Q: What does DFT (r2SCAN) give for Cs2Na2HgSb2 (space group R-3m) (on the lattice of Cs2Na2HgAs2) (remark: without LO-TO splitting)?
A: The ω_max(Γ) is 222 cm^-1.

Task: estimate the DFT-PBEsol result for NiCo3GeSi3 (space group R3).
Answer: N(E) within ~0.2 eV of E_F 0.396 states/eV per atom, G_Hill 104.3 GPa, VRH-averaged elastic modulus E 269.8 GPa, stiffness matrix element C11 363.9 GPa, stiffness matrix element C12 145.7 GPa and stiffness matrix element C13 144.5 GPa

Task: estimate the AM05 result for Ba10CaLa (space group I4/mmm).
Answer: heat of formation 0.04 eV per atom

Q: What does SevenNet-0 (machine-learned potential) give for Hf4ZrTiN4 (space group P2/m)?
A: The S-wave velocity of the polycrystalline material is 1.989 km s⁻¹ and the elastic Debye temperature θ_D is 280.6 K.

Task: estimate the HSE06+BSE result for CS2 (carbon disulphide) (space group Pa-3).
Answer: binding energy of the first direct exciton 3.309 eV

Task: estimate the SevenNet-l3i5 (machine-learned potential) result for Sr2NiCuSb2 (space group P-6m2).
Answer: bulk elastic modulus 53 GPa

Task: estimate the DFT (r2SCAN) result for Rb2NbSeCl5 (space group I4mm).
Answer: lattice parameter along the a axis 7.156 Å, lattice parameter c 10.34 Å, density 3.261 g/cm3, average nearest-neighbor distance 2.676 Å, shortest Cl–neighbor distance in the first coordination shell 2.417 Å and longest Cl bond length in the first coordination shell 2.604 Å

Q: What does DFT-PBEsol give for Cu2GeO3 (space group Imm2)?
A: The heat of formation is -0.87 eV per atom.

Q: What does DFT (LDA) give for In4PAsSb2 (space group Cm)?
A: The mean atomic volume is 29.9 Å³ per atom.

Task: estimate the PBEsol+D3(BJ) result for bcc sulphur hexafluoride (8 GPa).
Answer: calculated minimum direct band gap 5.887 eV

Q: What does sX-LDA give for GaSiCN (space group P3m1) (on the lattice of AlSiCN)?
A: The calculated band gap is 4.01 eV.

Task: estimate the DFT-PBEsol result for NaC2O2 (space group C2/m).
Answer: density 2.044 g/cm3, average nearest-neighbor distance 1.487 Å, lattice parameter along the a axis 12.41 Å, lattice constant b 6.238 Å, lattice parameter c 3.423 Å and lattice angle β of the conventional cell 104.3 degrees